r²SCAN gives a substitutional Ti impurity at the Ta site in Ta2Ru5As in No. 55 (site fraction 1/8) an a of 5.400 Å, a b of 10.55 Å, a c lattice constant of 4.068 Å, an avg. dopant–NN distance (12 neighbors) of 2.760 Å and a volume change per atom of -0.376 %.
GGA-PBEsol predicts that CoNiB in No. 43 (remark: without LO-TO splitting) has a highest phonon wavenumber at q = 0 (without LO–TO splitting) of 724 cm-1.